Crystal	Space group	Method	Remark	Net magnetic moment [μB/atom]
hexagonal Ni3Sn	-	DFT-PBEsol	-	0.0
demicheleite-(I) (BiSI)	Pnma	r2SCAN+rVV10	-	0.0
cesium thallium hydride CsTlH	R-3m, No. 166	DFT-r2SCAN	-	0.0
Tl2YSbS4	P2/m	DFT-PBE	-	0.0
terbium indium tantalum oxide TbInTa2O8	P2, No. 3	DFT-r2SCAN	4f moments left out	0.0
TlSr2CaCu2O7	P4/mmm	r2SCAN+rVV10	-	0.0
Nb2CN	P63/mmc, No. 194	DFT-r2SCAN	-	0.0
CsSrBiO3	P63mc	DFT-r2SCAN	-	0.0
NaBi(CO3)2	Pmc21	DFT-HSE06	-	0.0
K2C2O4·H2O	C2/c	r2SCAN+rVV10	-	0.0
LiBeSi	P63/mmc	DFT-r2SCAN	-	0.0
molybdenum nickel phosphide Mo5Ni3P4	Pm, No. 6	DFT-r2SCAN	the magnetic order is undecided	0.0
intermetallic NaCdBi	F-43m, No. 216	DFT-r2SCAN	-	0.0
Y2Po3O9	C2, No. 5	DFT-r2SCAN	-	0.0
lithium cobalt niobium selenide LiCoNbSe4	P3m1, No. 156	DFT-r2SCAN	-	0.0
niobium rhodium silicide NbRhSi	Pnma, No. 62	DFT-r2SCAN	-	0.0